DFT results

## monoclinic HfO2 [P21/c], F on O's site next to La on Hf's site, charge -1, spin 1/2, on the O site with 3 Hf at a mean 2.08 Å, about C1 symmetry, nucleus: Hf with 7 O at 2.07 to 2.25 Å, 3.17 Å from the atom with the most spin
PBEsol on HSE06 geometries results
remark: hardly checked against measurements for such a metal; this charge is never the stable one; the orbital term is left out, and may be large; the isotropic part lacks core polarization
isotropic ¹⁷⁷Hf hyperfine coupling a: -10.9 MHz
axial ¹⁷⁷Hf hyperfine coupling b (A∥ = a + 2b): 5.93 MHz